With DFT-PBEsol, we obtain for Fe3Rh in Pm-3m (remark: not the ground state) a magnetic moment of 0.8 μB per atom. As measured, Fe0.75Rh0.25 (alloy) has a saturation moment per atom of 2.39 μB (0 K).
With PBEsol+SOC, we obtain for CaInVF6 in P312 a magnetic moment of 0.2 μB per atom.
With hybrid DFT (HSE06), we obtain for Y3TiO in Pm-3m a magnetic moment of 0.6 μB per atom.
Calculations on stannite Ag2CoSnS4 with HISS yield a magnetic moment of 0.0 μB per atom.
Calculations on D03 Fe3Ga with DFT (LDA) yield a magnetic moment of 1.5 μB per atom.
With hybrid DFT (HSE06), we obtain for L21 MnFe2Si (under +2.4% shear between [110] and [001]) (remark: doubtful: the cells may be in different spin or electronic states, so their differences needn't come from the stated change) a magnetic moment of 2.2 μB per atom. As measured, unstrained MnFe2Si (L2_1, Fm-3m) has a saturation moment per atom of 0.44 μB.
Calculations on VFeSb in P63/mmc with PBEsol+SOC (remark: doubtful) yield a magnetic moment of 0.2 μB per atom.
Calculations on Dy4Pt4BiSb3 in P-43m with DFT (r2SCAN) yield a magnetic moment of 1.6 μB per atom.